Calculated properties

## nickel monosilicide (Pnma), tin atoms randomly occupying silicon lattice sites, 12% of Si sites, equivalent to 6.2 per 100 total lattice sites
DFT-PBEsol results
shortest distance from Sn to the nearest Sn: 2.90 Å
shortest distance from Sn to the nearest Si: 2.71 Å
shortest distance from Sn to the nearest Ni: 2.39 Å
shortest distance from Si to the nearest Si: 2.54 Å
shortest distance from Si to the nearest Ni: 2.20 Å
shortest distance from Ni to the nearest Ni: 2.48 Å